{"formula": "GaSe", "case": "sheet", "xc": "r²SCAN+D3(BJ)", "ionization potential [eV]": 6.08}
{"formula": "MoSSe", "case": "isolated sheet, in-plane strain: +1.5%, biaxial", "xc": "HSE06@PBE", "ionization potential [eV]": 5.74}
{"formula": "BiSbSe3", "case": "sheet", "xc": "HSE06@PBE", "remark": "doubtful", "ionization potential [eV]": 5.94}
{"formula": "BiInSe3", "case": "isolated sheet", "xc": "r2SCAN meta-GGA", "ionization potential [eV]": 6.15}
{"formula": "GeSe (germanium monoselenide)", "case": "isolated sheet, in-plane strain: +1.5%, biaxial", "xc": "GGA-PBE", "ionization potential [eV]": 4.73}
{"formula": "HfSSe", "case": "isolated sheet, uniaxial strain ε_xx = -1.6%, x ∥ shortest lattice vector", "xc": "SCAN", "ionization potential [eV]": 5.84}
{"formula": "WSeTe", "case": "sheet, -2% biaxial strain in its plane", "xc": "r²SCAN+D3(BJ)", "remark": "doubtful", "ionization potential [eV]": 5.44}
{"formula": "V2Se3Te", "case": "isolated sheet, in-plane strain: +1.2%, biaxial", "xc": "GGA-PBE", "remark": "doubtful", "ionization potential [eV]": 5.17}
{"formula": "BiSb3Se6", "case": "sheet", "xc": "GGA-PBE", "ionization potential [eV]": 5.58}
{"formula": "WTe2 (tungsten telluride)", "case": "isolated sheet", "xc": "r2SCAN meta-GGA", "ionization potential [eV]": 4.86}
{"formula": "GeS (germanium(II) sulfide)", "case": "isolated sheet", "xc": "optB88-vdW", "ionization potential [eV]": 5.29}
{"formula": "MgCl2 (magnesium dichloride)", "case": "isolated sheet", "xc": "LAK", "ionization potential [eV]": 8.80}
{"formula": "WMoSe4", "case": "sheet", "xc": "GGA-PBEsol", "ionization potential [eV]": 5.25}
{"formula": "CaSn3O4", "case": "isolated sheet", "xc": "SCAN", "remark": "doubtful", "ionization potential [eV]": 3.83}
{"formula": "ZrSnS4", "case": "isolated sheet", "xc": "GGA-PBE", "ionization potential [eV]": 6.59}
{"formula": "WMoO6", "case": "isolated sheet, in-plane strain: +1.5%, biaxial", "xc": "HSE06 hybrid DFT", "remark": "doubtful", "ionization potential [eV]": 8.99}
{"formula": "TlGaTe2 (thallium gallium ditelluride)", "case": "isolated sheet, in-plane uniaxial ε = -1.5%, ⊥ shortest lattice translation", "xc": "revPBE", "remark": "doubtful", "ionization potential [eV]": 4.44}
{"formula": "Sn2GeS6", "case": "isolated sheet, in the Sn2GeSe6 lattice", "xc": "DFT-LDA", "ionization potential [eV]": 7.03}
{"formula": "SnPtSe4", "case": "isolated sheet, in-plane strain: +0.5%, biaxial", "xc": "revPBE", "ionization potential [eV]": 5.37}
{"formula": "BiSbTe3", "case": "isolated sheet, in-plane strain: -3%, biaxial", "xc": "GGA-PBEsol", "ionization potential [eV]": 4.79}
{"formula": "PbSe", "case": "sheet, -1% biaxial strain in its plane", "xc": "DFT-LDA", "ionization potential [eV]": 4.46}
{"formula": "SnAsSe3", "case": "sheet, +1.2% uniaxial strain in its plane, at right angles to a shortest lattice vector", "xc": "r2SCAN meta-GGA", "ionization potential [eV]": 5.26}
{"formula": "CdZnCl4", "case": "isolated sheet", "xc": "DFT-LDA", "ionization potential [eV]": 7.95}
{"formula": "BiSbSTe2", "case": "sheet", "xc": "DFT-LDA", "remark": "doubtful", "ionization potential [eV]": 5.38}